First-principles data

Within r2SCAN+rVV10, the (010) surface of AgCd3InTeSe4 in Cm is found to have a surface energy per unit area of 0.45 J/m².
The (113) surface of ScFeGa5 in P4/mmm was studied in r2SCAN, where its surface energy per unit area equals 1.25 J/m².
Be5Cu9AgSi5Te20(100) in I-4, no. 82 was studied in r2SCAN+rVV10, where its surface energy per unit area equals 0.70 J/m².
AuPd4Hf9(001) in P4/mmm, no. 123 (alternate slab termination) was studied in r2SCAN, where its surface energy per unit area equals 1.74 J/m².
AcCsO2(001) in P4/nmm, no. 129 was studied in r2SCAN+rVV10, where its surface energy per unit area equals 0.40 J/m².
Within r2SCAN+rVV10, InBa2Sb2F(100) in P2_12_12_1, no. 19 is found to have a surface energy per unit area of 0.70 J/m².
CoGeAs(100) in P2_1/c, no. 14 was studied in r2SCAN, where its surface energy per unit area equals 1.12 J/m².
Within r2SCAN, Bi2NiSm5(112) in I4/mcm, no. 140 is found to have a surface energy per unit area of 0.86 J/m².